DFT results

Task: estimate the HSE06 result for a F_N center in melt-quenched amorphous Si4N2O5 (remark: this method failed its lab check in oxides; a learned potential made the glass; HSE06 spreads holes too much in silica).
Answer: standard deviation of the thermodynamic transition level ε(+2/0) with respect to the VBM, over sites 0.59 eV

Task: estimate the HSE06 result for a Sn_Al center in melt-quenched amorphous Al2HfO5 (remark: this method failed its lab check; a learned potential made the glass).
Answer: standard deviation of the thermodynamic transition level ε(+1/0) with respect to the VBM, over sites 0.37 eV, standard deviation of the thermodynamic transition level ε(0/-1) with respect to the VBM, over sites 0.48 eV and standard deviation of the thermodynamic transition level ε(+1/-1) with respect to the VBM, over sites 0.21 eV